[BEEF-vdW on rescaled rev-vdW-DF2 geometries] atomic N on the Ru(0001) surface, 1.7 N atoms/nm², most stable site (remark: the same calculation in rev-vdW-DF2 missed its lab check on pure metals): binding energy of N to the surface with respect to gaseous NH₃ minus 3/2 H₂ (negative when exothermic) = -0.18 eV
[RPBE-D3//r²SCAN+rVV10] AlMe2Cl adsorbed on Si0.5Ge0.5(100)-(2×1), with one Cl on each dimer atom, coverage 0.82 per nm², intact (remark: not checked against measurements; one random arrangement of the alloy; at best metastable, as a reacted form is lower in r2SCAN+rVV10): adsorption energy relative to ½ [AlMe2Cl]2 = 0.28 eV